Calculated properties

- CuS$_3$O$_9$ in Cc, #9: DFT-r2SCAN average Bader charge of Cu 1.38 e, average Bader charge of S 3.50 e, average Bader charge of O -1.32 e
- Mg3Pt2Cu in Cmmm: DFT-r2SCAN electronic density of states at the Fermi level N(E$_F$) 0.31 per eV per atom
- PdRb4SbCl12 in P4/mmm: r²SCAN+rVV10 ρ × λ (worst axis) 237 ×10⁻¹⁶ Ω m², transport spin polarization 0.0 %
- Y$_4$ZrN$_5$ (yttrium zirconium nitride) in I4/m, #87: DFT-r2SCAN bare plasma frequency ω$_{pl}$ 3.94 eV, root-mean-square Fermi velocity 7.55 ×10⁵ m/s, ρ$_{0λ}$ product 24.3 ×10⁻¹⁶ Ω m², min. plasma freq. 3.80 eV, highest plasma frequency ω$_p$ in any direction 4.20 eV, resistivity–mean free path product along the best axis 21.5 ×10⁻¹⁶ Ω m²
- Ta$_2$Pt$_3$S$_8$ (tantalum platinum sulfide) in Pbam, #55: DFT-r2SCAN splitting of the top two valence bands 0.00 eV
- Ru$_9$Al$_3$B$_8$ (ruthenium aluminum boride) in P$\bar{6}$2m, #189: DFT-r2SCAN Ru 4d orbital occupancy per atom 7.2, band center ε_4d − E$_F$ of occupied Ru states -3.38 eV, Al 3p orbital occupancy per atom 1.9, band center ε_3p − E$_F$ of occupied Al states -4.68 eV, B 2p orbital occupancy per atom 2.4, band center ε_2p − E$_F$ of occupied B states -5.70 eV
- ZnHf$_3$N$_2$ (zinc hafnium nitride) in P6$_3$/mmc, #194: DFT-r2SCAN DOS at the Fermi level (SOC included) 0.53 per eV per atom, cohesive energy with SOC 6.14 eV atom⁻¹
- Sr$_3$Al$_4$O$_9$ (strontium aluminum oxide) in P$\bar{1}$, #2: DFT-r2SCAN r2SCAN band gap before spin-orbit correction 4.53 eV
- Zr-Rh-Zn compound ZrRh$_6$Zn$_5$ in Cmmm, #65: DFT-r2SCAN (remark: metallic, and in good metals electrons carry most of the heat) bulk/shear modulus ratio 2.47, longitudinal speed of sound 5.37 km s⁻¹, shear wave velocity 2.76 km s⁻¹, Debye velocity 3.09 km s⁻¹, T$_D$ 382 K, minimum phonon thermal conductivity 1.0 W/m·K
- C4H7ONICl in P-1: DFT-HSE06 theoretical electronic band gap 3.88 eV
- Y-Sc-Zn compound Y$_5$ScZn$_4$ in Pmmm, #47: DFT-r2SCAN number of electrons outside the atoms per formula unit 0.14
- RbSbF6 in R-3: DFT-r2SCAN mean Rb Bader volume 25.6 Å3, mean Sb Bader volume 8.1 Å3, mean F Bader volume 15.9 Å3
- AgCuK4As2 in C2/m: r²SCAN+rVV10 shifted to the HSE06 gap static refractive index n(0) 2.52, electronic contribution to the dielectric constant 6.37, index of refraction at 589 nm 3.07, long-wavelength birefringence 0.423, Δn(589 nm) 0.842, threshold energy for direct absorption of 1 per micrometer 2.23 eV
- Sr2Rh2Cu3 in C2/m: DFT-r2SCAN 11 component of the elastic stiffness tensor in Voigt notation 116 GPa, 12 component of the elastic stiffness tensor in Voigt notation 31.8 GPa, 13 component of the elastic stiffness tensor in Voigt notation 35.1 GPa, 22 component of the elastic stiffness tensor in Voigt notation 159 GPa, 23 component of the elastic stiffness tensor in Voigt notation 77.3 GPa, 33 component of the elastic stiffness tensor in Voigt notation 130 GPa
- Cs$_3$Sr$_2$PbBr$_9$ (cesium strontium lead bromide) in P$\bar{3}$m1, #164: r²SCAN+rVV10 nearest-neighbour Pb–Br distance 2.95 angstrom, nearest-neighbour Sr–Br distance 2.95 angstrom, nearest-neighbour Cs–Br distance 4.13 angstrom
- C$_{24}$H$_{22}$Cl$_2$N$_4$O$_6$ in P$\bar{1}$, #2: DFT-HSE06 theoretical electronic band gap 2.40 eV